B1 PbS(110) surface, 14.6 Å thick by DFT-LDA => surface energy 0.59 J/m²
O6 Pb2 Ru1 Zr1 [#87] by revTPSS => density of states within about 0.4 eV of the Fermi level 0.278 states/eV per atom, spin polarisation near the Fermi level -71.29 %, largest spin moment on one atom 1.389 μB
Cu1 O3 Sr2(100) surface [#71], 3.6 Å thick by GGA-PBE => work function 1.50 eV
Ag1 Au2 Sn1(001) surface [#63], 9.9 Å thick by GGA-PBEsol => theoretical band gap 0.00 eV
Rh3Si2 [P-3m1], neutral Rh vacancy (11-fold site), under -1% of biaxial strain in the (0001) plane, 30-atom cell by GGA-PBEsol => density of states within about 0.4 eV of the Fermi level 0.268 states/eV per atom
Hf1 N3 Ti1 Zr1 [#44], point defect C_N (site 1 of 3), doped with 16.7% carbon by GGA-PBE => density of states within about 0.4 eV of the Fermi level 0.333 states/eV per atom
Co1 Ni1 Pd1 Si6(100) surface [#44], 3.8 Å thick by GGA-PBEsol (remark: doubtful) => density of states within about 0.2 eV of the Fermi level 0.335 states/eV per atom
Zn4S3Se [P3m1], Cl substituting for S (site 1 of 3), 1 in 12 by DFT-LDA => theoretical widest gap near the Fermi level 1.470 eV, theoretical gap between filled and empty levels 0.000 eV
Zn3CdSe2STe [Pmm2] by r²SCAN (remark: doubtful) => hole mass (harmonic mean over directions) 0.282 m_e
Cd2 Te3 Zn1(112̄0) surface [#156], 4.5 Å thick by HSE => theoretical band gap 2.89 eV
As3 In5 P2 [#8], neutral point defect As_P (site 1 of 2), relative to the pure elements, supercell of 30 atoms by GGA-PBE => defect formation energy -0.04 eV
Bi1 S1 Sb1 Te2 [#160], nanosheet, number of layers: 3 by optB86b-vdW (remark: doubtful) => electron affinity 4.20 eV